DFT results

DFT (r2SCAN) run on peroxide defect formed by hole self-trapping (charge state +2) in a-InGaZnO₄ (cooling rate 3 K/ps), on atoms within a few Å of an O site at the top of the valence band, originally bonded to Ga at 1.86 Å, Zn at 2.01 Å, Ga at 2.08 Å, Zn at 2.16 Å (remark: a learned potential made the glass; not checked against measurements, and a related check on crystals missed; one site in one model; includes a lasting rearrangement of the glass; the holes would rather be in the valence band) finished: (2+/0) charge transition level below the CBM = 1.51 eV, (2+/0) charge transition level above the VBM = -0.07 eV